DFT results

crystal  space group  theory  bare plasma frequency ωpl [eV]  root mean square (RMS) electron velocity on the Fermi surface [×10⁵ m/s]  electrical resistivity times electron MFP [×10⁻¹⁶ Ω m²]  smallest intraband plasma frequency [eV]  ħω_p (max) [eV]  best-axis ρλ [×10⁻¹⁶ Ω m²]
Mn2Hg5  P4/mbm  r²SCAN  4.29  6.36  18.3  3.44  5.61  11.5
Sc-Pt-Cu compound Sc2Pt3Cu4  C2/m  r²SCAN  3.93  4.45  15.4  3.27  4.24  13.5